Calculated properties

r²SCAN on r²SCAN+rVV10 geometries gives intact adsorbed BF3 on amorphous SiO2 after drying, with 1.4 free OH/nm² and exposed, strained Si centers (surface coverage 0.69 nm⁻²) (remark: one small patch, and a learned potential made the glass; the surface is metastable, as it has a lower form; at best metastable, as a reacted form is lower) an adsorbate-induced vacuum level shift relative to the adsorbate-free surface of 0.84 eV. r²SCAN on r²SCAN+rVV10 geometries gives the adsorbed product of the step O-H* + O-MoO2Cl* → (O)2MoO2* + HCl (earlier: MoO2Cl2 binds at O-H and loses Cl as HCl) on OH/H-terminated Si(100)-(2×1) (one of each per dimer, all OH on the same side of the dimer row) (surface coverage 0.85 nm⁻²) (remark: the product may have lower forms) an adsorbate-induced vacuum level shift relative to the adsorbate-free surface of 0.72 eV.